First-principles data

rhombohedral InF3 (indium trifluoride) [R-3c, rhombohedral], Pb_{In}, 1-in-8 replacement by rSCAN (remark: doubtful: it includes the strain energy of another functional's geometry) => substitution energy E_sub 2.63 eV
rhombohedral MgAl7 [R-3m, rhombohedral], Au_{Mg}, 1-in-4 replacement by GGA-PBEsol => substitution energy E_sub -1.36 eV
tetragonal LiSb [P4/mmm, tetragonal], Ga_{Li}, 1-in-16 replacement by GGA-PBEsol => substitution energy E_sub 1.39 eV
tetragonal Hg5In2Te8 [I-4m2, tetragonal], Ag_{Hg} (site 1 of 2), 1-in-10 replacement by PET-MAD-S 1.6 (machine-learned potential) => substitution energy E_sub 0.49 eV
rutile iridium(IV) oxide, F_{O}, 1-in-16 replacement by GGA-PBEsol => substitution energy E_sub 0.59 eV
YAl2 [Fd-3m], Zr substituting for Y, 1 in 8 by r²SCAN => substitution energy E_sub 0.21 eV
tetragonal ZrTi2N3 [I4/mmm, tetragonal], Nb_{Ti}, 1-in-10 replacement by PET-MAD-S 1.6 (machine-learned potential) => substitution energy E_sub 1.48 eV
trigonal Ga2AlAs3 [P3m1, trigonal], Te_{As} (next to 4 Ga), 1-in-12 replacement by r²SCAN+D3(BJ) (remark: doubtful: it includes the strain energy of another functional's geometry) => substitution energy E_sub 1.20 eV
2H-PbI2 [P-3m1], Sb substituting for Pb, under -0.75% of biaxial strain in the (0001) plane, 1 in 9 by PBE+D3(BJ) => substitution energy E_sub 2.29 eV
trigonal ordered W0.5Mo0.5S0.5Te1.5 [P3m1, trigonal], vanadium replacing Mo, 1-in-4 replacement by rVV10 => substitution energy E_sub 0.09 eV
triclinic Si7C [P-1, triclinic], N_{C}, 1-in-4 replacement by optB88-vdW (remark: doubtful: it includes the strain energy of another functional's geometry) => substitution energy E_sub -0.91 eV
delta′-dititanium nitride [I4_1/amd, tetragonal], B_{N}, 1-in-10 replacement by MACE-MPA-0 (machine-learned potential) => substitution energy E_sub 3.11 eV
hexagonal WC [P-6m2], P substituting for C, 1 in 18 by GGA-PBE (remark: doubtful: it includes the strain energy of another functional's geometry) => substitution energy E_sub 1.11 eV
monoclinic In2Ga4PSb5 [Pm, monoclinic], Mg_{In} (next to 4 Sb), 1-in-4 replacement by SevenNet-0 (machine-learned potential) => substitution energy E_sub -0.42 eV
rhombohedral diantimony tritelluride [R-3m, rhombohedral], I_{Te} (3-fold site), 1-in-21 replacement by DFT-LDA (remark: doubtful) => substitution energy E_sub -0.41 eV
TaMoN [P4/nmm], O substituting for N, 1 in 8 by GGA-PBE => substitution energy E_sub -0.77 eV
MgInAlO4 [Imma], Zn substituting for Al, 1 in 4 by GGA-PBEsol => substitution energy E_sub 5.61 eV
monoclinic Ge2SiN4 [P2_1/m, monoclinic], O_{N} (site 3 of 4), 1-in-16 replacement by GGA-PBE => substitution energy E_sub -0.28 eV
trigonal In2GaAs3 [P3m1, trigonal], Sb_{As} (site 2 of 6), 1-in-18 replacement by GGA-PBE (remark: doubtful: it includes the strain energy of another functional's geometry) => substitution energy E_sub 0.42 eV
In2PN [P3m1], Zn substituting for In (next to 3 N and 1 P), 1 in 18 by PET-MAD-S 1.6 (machine-learned potential) => substitution energy E_sub 0.88 eV
hexagonal MoCrC2 [P6_3/mmc, hexagonal], vanadium replacing Mo, 1-in-8 replacement by GGA-PBEsol => substitution energy E_sub -0.44 eV
Hf3ZrTi2N6 [P-1], Ru substituting for Ti, 1 in 4 by PET-OMat-S (machine-learned potential) => substitution energy E_sub 4.43 eV
tetragonal Hf2CuZnSi4 [P-4m2, tetragonal], Cd_{Zn}, 1-in-4 replacement by GGA-PBEsol => substitution energy E_sub 1.05 eV
trigonal GaAl2N3 [P3m1, trigonal], Si_{Al} (site 2 of 2), 1-in-8 replacement by PBE+D3(BJ) (remark: doubtful: it includes the strain energy of another functional's geometry) => substitution energy E_sub 2.31 eV
rhombohedral ordered Si0.5Ge0.5 [R3m, rhombohedral], Bi_{Ge} (site 3 of 5), 1-in-20 replacement by BLYP (remark: doubtful: it includes the strain energy of another functional's geometry) => substitution energy E_sub 1.85 eV
Si4GeC3 [P-43m], N substituting for Ge, 1 in 4 by SevenNet-0 (machine-learned potential) => substitution energy E_sub -3.73 eV
wurtzite carborundum, Ge_{C}, 1-in-18 replacement by PET-OMat-S+D3(BJ) (machine-learned potential) => substitution energy E_sub 4.10 eV
HfSSe, Cl_{Se} (site 1 of 3) in a sheet, 1-in-9 replacement by GGA-PBE (remark: doubtful: it includes the strain energy of another functional's geometry) => substitution energy E_sub -0.48 eV
CsCl-type LaZn [Pm-3m, cubic], Cu_{Zn}, 1-in-16 replacement by GGA-PBEsol => substitution energy E_sub 0.46 eV
hexagonal TaC (tantalum(IV) carbide) [P6_3mc, hexagonal], Ga_{Ta} (site 2 of 2), 1-in-16 replacement by LAK (remark: doubtful: it includes the strain energy of another functional's geometry) => substitution energy E_sub 2.00 eV
monoclinic ordered Cd0.8Zn0.2Te [Cm, monoclinic], Br_{Te} (site 5 of 5), 1-in-15 replacement by MACE-MPA-0 (machine-learned potential) => substitution energy E_sub -0.09 eV
triclinic ordered Ge0.1875Si0.8125 [P1, triclinic], Al_{Si} (site 4 of 13), 1-in-26 replacement by PET-MAD-S 1.6 (machine-learned potential) => substitution energy E_sub 0.54 eV